Calculated properties

compound	case	theory	Hf(central)–N(leaving) bond length [angstrom]	unsigned wavenumber of the imaginary mode [cm⁻¹]
the third transition state in the aqueous cleavage of the Hf-N bond of Hf(NH2)3-NHHf(NH2)3 (a cluster model of a nitrogen-rich nitride of Hf) by F⁻	3 further explicit waters, etchant at 1 mol/L, a path on which the metal first binds the new group; at this point: Hf-N breaks	B3LYP-D4/C-PCM	3.455	56